Calculated properties

Formula & Symmetry & Case & Functional & Remark & Result & experiment \\
\hline
tetragonal HfZr$_3$TiN$_5$ & I4mm, no. 107 & fluorine on the nitrogen site (F$_{\mathrm{N}}$) (next to 4 Hf and 2 Zr), 1 out of 25 & r2SCAN+D3(BJ) & - & substitution energy 1.01 eV & - \\
tetragonal niobyl arsenate (NbAsO$_5$) & P4/n, no. 85 & (100) slab, d$_{slab}$ = 9.9 Å & MS0 & - & EA 5.09 eV & - \\
Y6SiTe3S2 & C2/m & (010) surface, 12.2 Å film & r2SCAN & - & surface energy per unit area 0.88 J/m2 & - \\
MgSc2InN & P4/mmm & neutral Sc vacancy, 30-atom cell, from the pure elements & PET-OMat-S (machine-learned potential) & - & formation energy E$_f$ 2.87 eV & - \\
trigonal Hf$_3$ZrS$_7$Te & P3m1, no. 156 & tantalum on the zirconium site (Ta$_{\mathrm{Zr}}$), 1 out of 4 & r2SCAN+D3(BJ) & - & substitution energy 1.87 eV & - \\
CaF2 & P-62m & neutral H interstitial, 27-atom cell & r2SCAN & - & calculated largest spacing between adjacent energy levels near the Fermi level 3.223 eV; calculated ε(lowest unoccupied) − ε(highest occupied) 3.223 eV & undoped CaF2 (Fm-3m): band gap 12.0 eV (298 K) \\
rhombohedral Zr$_3$O$_2$ & R$\bar{3}$c, no. 167 & (10$\bar{1}$1) slab, d$_{slab}$ = 13.8 Å & MS-PBEl & doubtful: it includes the strain energy of another functional's geometry & surface energy per unit area 1.59 J/m2 & - \\
tetragonal NbMo$_2$ & I4/mmm, no. 139 & (110) slab, d$_{slab}$ = 13.4 Å & HSE06 & doubtful: it includes the strain energy of another functional's geometry & surface energy per unit area 3.08 J/m2 & - \\
hexagonal Mg$_2$PdAl & P6$_3$/mmc, no. 194 & - & PET-MAD-S 1.6 (machine-learned potential) & - & volume per atom 17.9 Å³ per atom & - \\
tetragonal Hf$_2$NbGe & P4/mmm, no. 123 & (110) slab, d$_{slab}$ = 9.8 Å & PBEsol & - & electron work function 4.39 eV & - \\
RbNaMg2Bi2 & P4mm & Li substituting for Mg, 1 in 8 & MGGAC & doubtful & total spin magnetic moment of the cell 0.325 μB; largest on-site spin moment 0.057 μB & - \\
tetragonal YCo$_2$Si$_2$ & I4/mmm, no. 139 & (100) slab, d$_{slab}$ = 5.7 Å & r2SCAN & - & electron work function 4.16 eV & - \\
triclinic Ta$_7$VC$_8$ & P$\bar{1}$, no. 2 & neutral vacancy on the carbon sublattice (v$_{\mathrm{C}}$) (site 1 of 4), 32 atoms per supercell & r2SCAN+SOC & - & N(E) within ~0.4 eV of E$_F$ 0.353 states/eV per atom & - \\
trigonal Mg$_6$PtAg$_2$ & P$\bar{3}$m1, no. 164 & (10$\bar{1}$0) slab, d$_{slab}$ = 8.1 Å & r2SCAN & doubtful: the cells may differ in a second way, such as a distortion that only some of them made, so their differences needn't come from the stated change & N(E) within ~0.2 eV of E$_F$ 0.415 states/eV per atom & - \\
tetragonal In$_5$Ga$_3$Te$_8$ & I4/mmm, no. 139 & - & LDA & - & N(E) within ~0.4 eV of E$_F$ 0.416 states/eV per atom & - \\
monoclinic Sr$_2$Cu & C2/m, no. 12 & - & r2SCAN & - & minimum nearest-neighbour distance 2.465 angstrom & - \\
Zr4In2N & I41/amd & (101) surface, 8.7 Å film & r2SCAN+D3(BJ)-ATM+SOC & doubtful: it includes the strain energy of another functional's geometry & surface energy per unit area 1.94 J/m2 & - \\
6R-tantalum(IV) selenide & - & palladium on the tantalum site (Pd$_{\mathrm{Ta}}$) (site 2 of 2), 1 out of 8 & LDA & - & N(E) within ~0.4 eV of E$_F$ 0.376 states/eV per atom & - \\
hexagonal CaNiSi$_2$ & P6$_3$/mmc, no. 194 & (11$\bar{2}$0) slab, d$_{slab}$ = 5.8 Å & rMS-RPBEl & - & electron work function 3.63 eV & - \\
hexagonal W$_2$Cr$_2$CN$_3$ & P$\bar{6}$m2, no. 187 & neutral vacancy on the carbon sublattice (V$_{\mathrm{C}}$), 32 atoms per supercell & r2SCAN & - & N(E) within ~0.4 eV of E$_F$ 0.508 states/eV per atom & - \\
monoclinic MnFePt$_2$Ni$_8$ & C2/m, no. 12 & - & rev-vdW-DF2 & - & N(E) within ~0.4 eV of E$_F$ 1.179 states/eV per atom; spin polarization ratio near the Fermi energy -39.70 %; largest on-site spin moment 3.323 μB & - \\
Ir3Zn7 & C2/m & (110) surface, 14.7 Å film & HSE06 & - & calculated bandgap 0.00 eV & - \\
orthorhombic IrGe$_4$ & Ccce, no. 68 & (001) slab, d$_{slab}$ = 8.5 Å & optB88-vdW & doubtful: it includes the strain energy of another functional's geometry & surface energy per unit area 1.12 J/m2 & - \\
tetragonal MnCoGa & I4mm, no. 107 & (110) slab, d$_{slab}$ = 10.4 Å & PBEsol & - & surface energy per unit area 1.48 J/m2 & - \\